Calculated properties

Q: What does HSE06 on r2SCAN geometries give for an O atom (bonded to 4 In at 2.13 to 2.27 Å) in amorphous indium-zinc oxide (1:2 In:Zn) (undefected host, quenched structure no. 3) (remark: such values missed their lab check; a learned potential made the glass)?
A: The ¹⁷O QCC (C_Q) is 1.96 MHz.

Task: estimate the RPBE result for Ge diffusing along the Cu(111)/TiN(111) CSL interface (N termination) (4:3 coincidence cell, rotation angle 30°, TiN strained by -2.4% and -2.4%) (remark: the same calculation in r2SCAN missed its lab check; an idealized interface).
Answer: E_segr vs the solute in its ground-state site in bulk Cu (<0 = bound) 0.00 eV